Simulation summary

| crystal | space group | theory | density of states within about 0.4 eV of the Fermi energy [states/eV per atom] | highest zone-center phonon frequency of the computed cell [cm^-1] |
|---|---|---|---|---|
| ordered In0.5Ga0.5SbP2 | Amm2 | PBEsol | 0.316 | 269.2 |